DFT results

HSEsol run on Cu3SbS4 (Pmn21) finished: calculated least direct gap = 0.79 eV, calculated band gap with spin-orbit coupling = 0.79 eV, density = 4.82 g/cm³, energy above competing phases = -28 meV/atom [experimental value: Cu3SbS4 (famatinite, I-42m): band gap = 0.74 eV (298 K), density = 4.687 g/cm³ (299 K, X-ray density)]